Simulation summary

ordered Zr₀.₇₅Ti₀.₂₅O₂ [I4̄2m] was studied in PBEsol (remark: doubtful: the cell and its end members may not have kept one structure), where its energy of mixing ΔE_mix (reference states: ZrO₂ and TiO₂, both in space group P42/nmc) equals -23.61 meV/atom.

ordered Zr₀.₅Ti₀.₅O₂ [I4₁/a] was studied in PBE (remark: doubtful: it includes the strain energy of another functional's geometry), where its energy of mixing ΔE_mix (reference states: ZrO₂ and TiO₂, both in space group P42/nmc) equals -61.69 meV/atom.